DFT results

We ran LAK ΔSCF on r²SCAN geometries on a Ga atom (with a share of the trapped electrons; neighbours O at 1.85, 1.91 and 1.92 Å; nearest metal Ga at 2.37 Å; 1.66 Å from the defect) at an O vacancy holding one H (charge -1; as H on metal; the missing O was bonded to 3 Ga; nearest metals Ga at 1.7 Å, Ga at 1.7 Å, Ga at 1.7 Å, Ga at 3.5 Å and Ga at 3.7 Å) in amorphous mixed oxide of indium, gallium and zinc in the atomic proportions 1:4:1 (remark: not checked against measurements; a learned potential made the glass; metals trap two of the electrons, and in HSE06 such forms are almost never as stable as charge +1; without the cell's charged background, about 0.2 eV higher per unit of positive charge) and found that its ΔBE(Ga 2p) relative to the Ga mean in the defect-free film is -0.64 eV.
When a Ga atom (bonded to 1 N at 1.78 Å and 2 O at 1.78 to 1.79 Å; bonded to the added N; 0.8 Å into the amorphous InGaZnO4 from the interface) at an O vacancy with 2 N in place of 2 O beside it (charge 0; 0.6 Å into the amorphous InGaZnO4 from the interface) in a stack of a-Al2O3 on a-InGaZnO4 is calculated with HSE06 ΔSCF (remark: atoms' shifts narrowly missed their lab check; one small model of the interface; includes a wider rearrangement of the stack), the gallium 2p binding energy minus its average over the interior of the amorphous InGaZnO4 lacking the defect is 0.14 eV.
When a Ga atom (bonded to 3 N at 1.87 Å; 2.4 Å from the defect's centre; 4.3 Å into the Al0.25Ga0.75N from the interface at the Ga face (0001) of GaN) at an N vacancy (charge +3; 3.5 Å into the Al0.25Ga0.75N from the interface at the Ga face (0001) of GaN) in a stack of pseudomorphic Al0.25Ga0.75N on GaN(0001) is calculated with PBEsol ΔSCF on HSE06 geometries (remark: atoms' shifts narrowly missed their lab check; one small model of the interface; the alloy is an ordered stand-in; a final state kept from drawing electrons into an empty level), the ΔBE (Ga 2p, same atom, with defect minus without) is 1.67 eV, the Ga 2p chemical shift due to initial-state effects, relative to the same atom in the defect-free system is 1.93 eV and the Ga 2p ΔBE, final-state part (with defect minus without, same atom) is -0.26 eV.
We ran r²SCAN ΔSCF on HSE06 geometries on a Ga atom (bonded to 2 N at 1.97 to 2.00 Å, 1 O at 2.19 Å and 1 Al at 2.52 Å; 2.1 Å from the defect's centre; 0.6 Å into the GaN from the interface at the Ga face (0001) of GaN) at an N vacancy (charge +1; 1.5 Å into the GaN from the interface at the Ga face (0001) of GaN) in a stack of Al2O3/GaN(0001) stack (remark: atoms' shifts narrowly missed their lab check; one small model of the interface; the glass has partly ordered; includes a wider rearrangement of the stack; atoms move off their sites) and found that its ΔBE (Ga 2p, same atom, with defect minus without) is 0.17 eV.
When a Ga atom (neighbours O at 1.81, 1.86, 1.94 and 2.18 Å; H at 1.68 Å; nearest metal Ga at 2.95 Å; 1.68 Å from the defect) at an O vacancy holding two H (charge +2; as one H on metal and a hydroxyl; the missing O was bonded to 3 Ga; nearest metals Ga at 1.9 Å, Ga at 2.0 Å, Ga at 2.1 Å, Zn at 3.0 Å and Ga at 3.1 Å) in amorphous Ga-Zn oxide (Ga:Zn = 5:1) is calculated with LAK ΔSCF on r²SCAN geometries (remark: not checked against measurements; a learned potential made the glass; without the cell's charged background, about 0.2 eV higher per unit of positive charge), the ΔBE(Ga 2p) relative to the Ga mean in the defect-free film is 0.33 eV.
We ran LAK ΔSCF on r²SCAN geometries on a Ga atom (neighbours O at 1.91, 1.91, 1.95, 1.96, 1.98 and 2.29 Å; nearest metal Ga at 2.88 Å; 2.48 Å from the defect) at interstitial H (charge +1; as a hydroxyl; nearest metals Ga at 2.4 Å, Ga at 2.5 Å, Ga at 2.5 Å, Ga at 2.6 Å and Ga at 3.0 Å) in Ga2O3 (amorphous) (remark: not checked against measurements; a learned potential made the glass; without the cell's charged background, about 0.2 eV higher per unit of positive charge) and found that its ΔBE(Ga 2p) relative to the Ga mean in the defect-free film is -0.18 eV.
When a zinc-on-gallium substitution next to a sulfur-on-nitrogen substitution in GaN (charge 0, atom: Ga with 3 N at 1.92 Å and 1 S at 2.23 Å, 2.2 Å from the defect) is calculated with HSE06 ΔSCF on r²SCAN geometries (remark: such values missed their lab check, which had only other elements), the Ga 2p binding energy shift with respect to the pristine bulk is 0.33 eV.
We ran r²SCAN ΔSCF on a Ga atom (neighbours O at 1.83, 1.90 and 1.95 Å; H at 1.54 Å; nearest metal Ga at 2.71 Å; 1.54 Å from the defect) at interstitial H (charge -1; as H on metal; nearest metals Ga at 1.5 Å, Ga at 2.7 Å, Ga at 2.8 Å, Ga at 3.2 Å and Zn at 3.3 Å) in InGaZnO4 (amorphous, low density, 5.53 g/cm³) (remark: not checked against measurements; a learned potential made the glass; usually not the lowest form at this charge; includes a lasting rearrangement of the glass; without the cell's charged background, about 0.2 eV higher per unit of positive charge) and found that its ΔBE(Ga 2p) relative to the Ga mean in the defect-free film is 0.12 eV.
We ran r²SCAN ΔSCF on HSE06 geometries on a Ga atom (bonded to 1 H at 1.76 Å and 4 N at 2.00 to 2.01 Å; bonded to the added H; 4.0 Å into the GaN from the interface at the N face (000-1) of GaN) at interstitial H (charge -1; 4.6 Å into the GaN from the interface at the N face (000-1) of GaN) in a stack of Si3N4/GaN system (polar GaN orientations) (remark: atoms' shifts narrowly missed their lab check; one small model of the interface) and found that its ΔBE (Ga 2p, same atom, with defect minus without) is -0.77 eV.
We ran r²SCAN ΔSCF on a Ga atom (neighbours O at 1.81, 1.82, 1.86 and 1.92 Å; nearest metal Ga at 2.76 Å; 2.17 Å from the defect) at an O vacancy (charge +2; the missing O was bonded to 1 In and 2 Ga; nearest metals Ga at 2.2 Å, In at 2.3 Å, Ga at 2.7 Å, Ga at 2.9 Å and Ga at 3.3 Å) in amorphous oxide of In and Ga in the atomic ratio 1:5 (remark: not checked against measurements; a learned potential made the glass; without the cell's charged background, about 0.2 eV higher per unit of positive charge) and found that its ΔBE(Ga 2p) relative to the Ga mean in the defect-free film is 0.55 eV.
When a Ga atom (with a share of the trapped electrons; neighbours O at 1.88, 1.91 and 1.95 Å; nearest metal In at 2.65 Å; 1.81 Å from the defect) at an O vacancy (charge 0; the missing O was bonded to 1 In and 2 Ga; nearest metals In at 1.3 Å, Ga at 1.8 Å, Ga at 2.4 Å, In at 3.3 Å and Zn at 3.5 Å) in amorphous mixed oxide of indium, gallium and zinc in the atomic proportions 2:3:1 is calculated with LAK ΔSCF on r²SCAN geometries (remark: not checked against measurements; a learned potential made the glass), the ΔBE(Ga 2p) relative to the Ga mean in the defect-free film is -0.45 eV.
When gallium on the arsenic site next to arsenic on the gallium site in GaAs (charge 0, atom: Ga with 3 Ga at 2.38 to 2.39 Å and 1 As at 2.49 Å, part of the defect) is calculated with r²SCAN ΔSCF (remark: such values missed their lab check, which had only other elements; one k-point can split like atoms by about 0.3 eV), the Ga 2p binding energy shift with respect to the pristine bulk is -1.13 eV, the initial-state contribution to the Ga 2p core-level shift relative to the perfect crystal is -0.87 eV and the final-state contribution to the Ga 2p core-level shift relative to the perfect crystal is -0.26 eV.
When a Ga atom (with a share of the trapped electrons; neighbours O at 1.89 and 1.96 Å; H at 1.64 Å; nearest metal Ga at 2.49 Å; 1.23 Å from the defect) at an O vacancy holding one H (charge -1; as H on metal; the missing O was bonded to 2 Ga and 1 Zn; nearest metals Ga at 1.2 Å, Ga at 1.8 Å, Zn at 2.1 Å, Ga at 3.4 Å and Ga at 3.7 Å) in amorphous oxide of Ga and Zn in the atomic ratio 1:1 is calculated with r²SCAN ΔSCF (remark: not checked against measurements; a learned potential made the glass; metals trap two of the electrons; without the cell's charged background, about 0.2 eV higher per unit of positive charge), the ΔBE(Ga 2p) relative to the Ga mean in the defect-free film is -0.22 eV.
We ran r²SCAN ΔSCF on HSE06 geometries on a Ga atom (bonded to 1 O at 1.84 Å and 2 N at 1.85 Å; 2.0 Å from the defect's centre; 1.1 Å into the GaN from the interface) at an N vacancy (charge +3; 0.6 Å into the GaN from the interface) in a stack of SiO2/GaN(1-100) stack (remark: atoms' shifts narrowly missed their lab check; one small model of the interface; includes a wider rearrangement of the stack; atoms move off their sites; not converged with the cell's size) and found that its ΔBE (Ga 2p, same atom, with defect minus without) is 1.88 eV.
We ran LAK ΔSCF on r²SCAN geometries on the metal atom (of those within 4 Å) whose 1s level changes most at interstitial H (charge +1) in amorphous mixed oxide of indium, gallium and zinc in the atomic proportions 1:1:2 (remark: not checked against measurements; a learned potential made the glass; without the cell's charged background, about 0.2 eV higher per unit of positive charge; some sites include a lasting rearrangement of the glass) and found that its Ga 2p BE shift vs. the defect-free film's Ga mean (average of 11 Ga sites) is 0.25 eV, its lower end of the range of Ga 2p binding-energy shifts ΔEb at 11 Ga sites (zero at the Ga mean of the film without defects) is -0.29 eV, its Ga 2p chemical shift with respect to the average Ga 2p binding energy in the defect-free film, highest of 11 sites where that atom is gallium is 0.58 eV, its In 3d BE shift vs. the defect-free film's In mean (average of 6 In sites) is 0.14 eV, its lower end of the range of In 3d binding-energy shifts ΔEb at 6 In sites (zero at the In mean of the film without defects) is -0.29 eV and its In 3d chemical shift with respect to the average In 3d binding energy in the defect-free film, highest of 6 sites where that atom is indium is 0.43 eV.
We ran LAK ΔSCF on r²SCAN geometries on a Ga atom (neighbours O at 1.81, 1.82, 1.84 and 1.91 Å; nearest metal In at 2.98 Å) in amorphous mixed oxide of indium, gallium and zinc in the atomic proportions 3:2:1 (non-defective cell, melt-quench realization 8) (remark: not checked against measurements; a learned potential made the glass) and found that its ΔBE(Ga 2p) relative to the Ga mean in the defect-free film is 0.00 eV.
When a Ga atom (with a share of the trapped electrons; neighbours O at 1.89, 1.96 and 1.97 Å; nearest metal Zn at 2.41 Å; 5.71 Å from the defect) at interstitial H (charge -1; as a hydroxyl; nearest metals Zn at 2.2 Å, Zn at 2.4 Å, Zn at 2.4 Å, Zn at 2.5 Å and Zn at 2.6 Å) in amorphous oxide of Ga and Zn in the atomic ratio 1:2 is calculated with LAK ΔSCF on r²SCAN geometries (remark: not checked against measurements; a learned potential made the glass; metals trap two of the electrons, and in HSE06 such forms are almost never as stable as charge +1; includes a lasting rearrangement of the glass; without the cell's charged background, about 0.2 eV higher per unit of positive charge), the ΔBE(Ga 2p) relative to the Ga mean in the defect-free film is -0.45 eV.
We ran r²SCAN ΔSCF on HSE06 geometries on a Ga atom (bonded to 5 O at 1.85 to 2.29 Å; bonded to the added O; 1.4 Å into the amorphous InGa3Zn2O8 from the interface) at interstitial O (charge -2; 0.8 Å into the amorphous InGa3Zn2O8 from the interface) in a stack of a-Al2O3 on a-InGa3Zn2O8 (remark: atoms' shifts narrowly missed their lab check; one small model of the interface; includes a wider rearrangement of the stack; atoms move off their sites) and found that its ΔBE (Ga 2p, same atom, with defect minus without) is -0.81 eV.
When a Ga atom (with a share of the trapped electrons; neighbours O at 1.83, 1.84 and 1.92 Å; nearest metal In at 2.54 Å; 3.7 Å from the defect) at interstitial H (charge -1; as a hydroxyl; nearest metals Ga at 2.4 Å, Ga at 2.4 Å, Ga at 2.5 Å, In at 2.6 Å and Ga at 3.1 Å) in amorphous oxide of In and Ga in the atomic ratio 1:2 is calculated with r²SCAN ΔSCF (remark: not checked against measurements; a learned potential made the glass; metals trap two of the electrons, and in HSE06 such forms are almost never as stable as charge +1; includes a lasting rearrangement of the glass; without the cell's charged background, about 0.2 eV higher per unit of positive charge), the ΔBE(Ga 2p) relative to the Ga mean in the defect-free film is -0.62 eV.
We ran HSE06 ΔSCF on r²SCAN geometries on the metal atom (of those within 4 Å) whose 1s level changes most at interstitial H (charge +1) in amorphous mixed oxide of indium, gallium and zinc in the atomic proportions 4:1:1 (remark: not checked against measurements; a learned potential made the glass; without the cell's charged background, about 0.2 eV higher per unit of positive charge; some sites aren't minima in HSE06; some sites include a lasting rearrangement of the glass) and found that its Ga 2p BE shift vs. the defect-free film's Ga mean (average of 4 Ga sites) is 0.20 eV, its lower end of the range of Ga 2p binding-energy shifts ΔEb at 4 Ga sites (zero at the Ga mean of the film without defects) is -0.52 eV, its Ga 2p chemical shift with respect to the average Ga 2p binding energy in the defect-free film, highest of 4 sites where that atom is gallium is 0.62 eV, its In 3d BE shift vs. the defect-free film's In mean (average of 22 In sites) is 0.23 eV, its lower end of the range of In 3d binding-energy shifts ΔEb at 22 In sites (zero at the In mean of the film without defects) is -0.40 eV and its In 3d chemical shift with respect to the average In 3d binding energy in the defect-free film, highest of 22 sites where that atom is indium is 0.79 eV.
When a Ga atom (neighbours O at 1.81, 1.87, 1.99 and 2.08 Å; H at 1.59 Å; nearest metal Ga at 3.04 Å; 1.58 Å from the defect) at an O vacancy with one H 3.2 Å away (charge -1; as H on metal; the missing O was bonded to 3 In and 1 Ga; the metals nearest to the vacant site are Ga at 1.7 Å, In at 1.8 Å, In at 2.5 Å, Ga at 3.6 Å and Ga at 3.7 Å) in amorphous oxide of In and Ga in the atomic ratio 1:1 is calculated with HSE06 ΔSCF on r²SCAN geometries (remark: not checked against measurements; a learned potential made the glass; metals trap two of the electrons, and in HSE06 such forms are almost never as stable as charge +1; without the cell's charged background, about 0.2 eV higher per unit of positive charge), the ΔBE(Ga 2p) relative to the Ga mean in the defect-free film is -0.17 eV.
We ran LAK ΔSCF on r²SCAN geometries on a Ga atom (neighbours O at 1.83, 1.85 and 1.87 Å; H at 1.61 Å; nearest metal Zn at 2.97 Å; 1.61 Å from the defect) at an O vacancy holding one H (charge -1; as H on metal; the missing O was bonded to 1 In, 1 Ga and 2 Zn; nearest metals Ga at 1.9 Å, Zn at 2.1 Å, In at 2.4 Å, Zn at 2.6 Å and In at 3.3 Å) in amorphous mixed oxide of indium, gallium and zinc in the atomic proportions 1:1:4 (remark: not checked against measurements; a learned potential made the glass; it may ionize in a larger cell; metals trap two of the electrons, and in HSE06 such forms are almost never as stable as charge +1; without the cell's charged background, about 0.2 eV higher per unit of positive charge) and found that its ΔBE(Ga 2p) relative to the Ga mean in the defect-free film is 0.21 eV.
When a vacancy of Ga next to a vacancy of P in zinc-blende GaP [F-43m] (charge 0, atom: Ga with 3 P at 2.29 to 2.31 Å, 2.9 Å from the defect) is calculated with HSE06 ΔSCF on r²SCAN geometries (remark: such values missed their lab check, which had only other elements; one k-point can split like atoms by about 0.3 eV), the Ga 2p binding energy shift with respect to the pristine bulk is 0.81 eV.
When a Ga atom (neighbours O at 1.93, 1.95, 1.96, 1.99, 2.03 and 2.16 Å; nearest metal Ga at 2.90 Å) in amorphous oxide of In and Ga in the atomic ratio 3:1 (non-defective cell, melt-quench realization 8) is calculated with r²SCAN ΔSCF (remark: not checked against measurements; a learned potential made the glass), the ΔBE(Ga 2p) relative to the Ga mean in the defect-free film is -0.15 eV.
When a Ga atom (neighbours O at 1.83, 1.83, 1.90 and 1.92 Å; nearest metal In at 3.22 Å; 2.23 Å from the defect) at interstitial H (charge +1; as a hydroxyl; nearest metals Ga at 2.2 Å, Ga at 2.5 Å, In at 2.7 Å, In at 2.8 Å and Ga at 2.8 Å) in amorphous oxide of In and Ga in the atomic ratio 2:1 is calculated with r²SCAN ΔSCF (remark: not checked against measurements; a learned potential made the glass; without the cell's charged background, about 0.2 eV higher per unit of positive charge), the ΔBE(Ga 2p) relative to the Ga mean in the defect-free film is 0.27 eV.
When a missing oxygen atom next to a gallium-on-titanium substitution in rutile TiO2 [P42/mnm] (charge +1, atom: Ga with 5 O at 1.86 to 1.97 Å, part of the defect) is calculated with PBEsol ΔSCF on r²SCAN geometries (remark: such values missed their lab check, which had only other elements), the Ga 2p core-level shift with respect to Ga_Ti in the -1 charge state is 0.27 eV.
When a Ga atom (with a share of the trapped electrons; neighbours O at 1.87, 1.93 and 2.10 Å; H at 1.82 Å; nearest metal In at 2.77 Å; 1.59 Å from the defect) at an O vacancy holding one H (charge -1; as H on metal; the missing O was bonded to 2 In and 1 Ga; nearest metals Ga at 1.6 Å, In at 1.7 Å, In at 2.4 Å, Zn at 3.3 Å and Zn at 3.7 Å) in amorphous mixed oxide of indium, gallium and zinc in the atomic proportions 5:1:6 is calculated with HSE06 ΔSCF on r²SCAN geometries (remark: not checked against measurements; a learned potential made the glass; it may ionize in a larger cell; metals trap two of the electrons, and in HSE06 such forms are almost never as stable as charge +1; without the cell's charged background, about 0.2 eV higher per unit of positive charge), the ΔBE(Ga 2p) relative to the Ga mean in the defect-free film is -0.51 eV.
When a Ga atom (bonded to 1 F at 1.83 Å and 3 N at 1.92 to 1.93 Å; bonded to the added F; 1.1 Å into the Al0.25Ga0.75N from the interface at the Ga face (0001) of Al0.25Ga0.75N) at a Ga dangling bond (backed by three N) with added F (charge 0; 0.2 Å into the Al0.25Ga0.75N from the interface at the Ga face (0001) of Al0.25Ga0.75N) in a stack of Al2O3/Al0.25Ga0.75N(0001) stack is calculated with PBEsol ΔSCF on HSE06 geometries (remark: atoms' shifts narrowly missed their lab check; one small model of the interface; the glass has partly ordered), the Ga 2p core-level shift relative to the mean binding energy inside defect-free Al0.25Ga0.75N is 0.46 eV, the ΔE_init(Ga 2p) relative to the mean binding energy inside defect-free Al0.25Ga0.75N is 0.15 eV and the final-state contribution to the Ga 2p binding-energy shift relative to the mean line inside defect-free Al0.25Ga0.75N is 0.31 eV.
We ran PBEsol ΔSCF on HSE06 geometries on a Ga atom (bonded to 1 F at 2.02 Å and 3 As at 2.43 to 2.50 Å; bonded to the added F; 1.4 Å into the In0.5Ga0.5As from the interface) at a Ga dangling bond (backed by three As) with added F (charge 0; 0.6 Å into the In0.5Ga0.5As from the interface) in a stack of Al2O3 on In0.5Ga0.5As(110) (remark: atoms' shifts narrowly missed their lab check; one small model of the interface; the alloy is an ordered stand-in) and found that its ΔBE (Ga 2p, same atom, with defect minus without) is 0.73 eV, its Ga 2p chemical shift due to initial-state effects, relative to the same atom in the defect-free system is 0.49 eV and its Ga 2p ΔBE, final-state part (with defect minus without, same atom) is 0.24 eV.
We ran HSE06 ΔSCF on a Ga atom (bonded to 4 N at 1.92 to 1.95 Å; 2.2 Å from the defect's centre; 6.0 Å into the Al0.25Ga0.75N from the interface at the metal face (0001) of Al0.25Ga0.75N) at interstitial H (charge +1; 3.9 Å into the Al0.25Ga0.75N from the interface at the metal face (0001) of Al0.25Ga0.75N) in a stack of Si3N4 on the polar faces of Al0.25Ga0.75N (remark: atoms' shifts narrowly missed their lab check; one small model of the interface) and found that its Ga 2p core-level shift relative to the mean binding energy inside defect-free Al0.25Ga0.75N is 0.45 eV.
When a Ga atom (with a share of the trapped electrons; neighbours O at 1.89, 1.90 and 2.04 Å; nearest metal Zn at 2.61 Å; 1.52 Å from the defect) at an O vacancy (charge 0; the missing O was bonded to 2 Ga and 2 Zn; nearest metals Ga at 1.5 Å, Zn at 1.6 Å, Zn at 2.3 Å, Ga at 2.7 Å and Ga at 3.5 Å) in amorphous mixed oxide of indium, gallium and zinc in the atomic proportions 1:3:6 is calculated with r²SCAN ΔSCF (remark: not checked against measurements; a learned potential made the glass), the ΔBE(Ga 2p) relative to the Ga mean in the defect-free film is -0.14 eV.
When a Ga atom (bonded to 3 N at 1.87 to 1.89 Å; 0.0 Å from the defect's centre; 1.2 Å into the GaN from the interface at the Ga face (0001) of GaN) at a Ga dangling bond (backed by three N) (charge +1; 1.2 Å into the GaN from the interface at the Ga face (0001) of GaN) in a stack of Al2SiO5/GaN(0001) stack is calculated with r²SCAN ΔSCF on HSE06 geometries (remark: atoms' shifts narrowly missed their lab check; one small model of the interface), the Ga 2p core-level shift relative to the mean binding energy inside defect-free GaN is 1.47 eV.